With RPA@PBEsol on r2SCAN+rVV10 geometries, we obtain for a bilayer of MoSSe (S-Mo-Se from the bottom) on MoSSe (Se-Mo-S from the bottom) midway between AbA BcB and AbA CaC stacking (at -4% biaxial strain, sites lettered from the bottom, anions in capitals) (remark: not checked against measurements; sensitive to the layer spacing, which this method didn't relax) a ΔE relative to AbA BcB stacking of 12.52 meV per unit cell.